[DFT-PBEsol] Au2B in Pnnm, 4 GPa: density of states within about 0.4 eV of the Fermi level = 0.328 states/eV per atom
[rVV10] C10H6N4O4 in Fmmm, 1.5 GPa: lowest optical phonon at the zone centre (negative if imaginary) = 87.91 cm⁻¹
[BLYP] Li2YScTe4 in Imma: electron effective mass = 0.45 m_e
[DFT (r2SCAN)] HMnOCl in Cmc21: volume = 13.5 Å³/atom
[DFT (r2SCAN)] Ag6ZnGa in P-6m2, at 3 GPa: reflectance at 589 nm = 82.94 %, refractive index at 589 nm = 0.883, extinction coefficient at 589 nm = 4.143, refractive index at 193 nm = 1.049, extinction coefficient at 193 nm = 1.451
[rev-vdW-DF2] Al4GaB3N8 in P3m1: volume = 13.2 Å³/atom
[DFT (r2SCAN)] ordered Zr0.5Ti0.5N in C2/m: lattice constant a = 10.38 Å, lattice constant b = 3.133 Å, lattice constant c = 5.444 Å, density = 6.362 g/cm³, mean distance to the nearest neighbour = 2.161 Å, β of the conventional cell = 99.97 °
[DFT-PBEsol] Al2Cu2FeMnTi2 in P-4m2, at the lattice parameters of Ti2MnFePt2Al2: magnetic moment = 0.07 μB/atom